gamma-CuMoO4 (space group P-1), Fe substituting for Cu (site 1 of 3), 1 in 6
functional: r²SCAN
unit cell dimension a: 6.372 Å
unit-cell parameter b: 7.868 Å
lattice parameter c: 9.654 Å
mean distance between the dopant and its 4 nearest neighbours: 1.973 Å
change in average atomic volume: -0.678 %

TiPSe4 (space group P2/m, #10)
functional: r²SCAN+D3(BJ)
unit cell dimension a: 6.025 Å
unit-cell parameter b: 3.439 Å
lattice parameter c: 6.334 Å
ρ: 4.995 g/cm3
nearest-neighbor distance averaged over all atoms: 2.499 Å
average distance from P to its 6 nearest neighbors: 2.489 Å

Al5NiTi (space group Cm, #8)
functional: r²SCAN
unit cell dimension a: 4.929 Å
unit-cell parameter b: 2.845 Å
lattice parameter c: 15.18 Å
ρ: 3.789 g/cm3
nearest-neighbor distance averaged over all atoms: 2.653 Å
average distance from Ni to its 6 nearest neighbors: 2.456 Å

AuCuRb2Cl2Br4 (space group I4/mmm, #139), Te_{Br} center, 1 in every 12 substituted
functional: r²SCAN
unit cell dimension a: 7.579 Å
lattice parameter c: 10.69 Å
mean distance between the dopant and its 2 nearest neighbours: 2.669 Å
change in average atomic volume: 2.039 %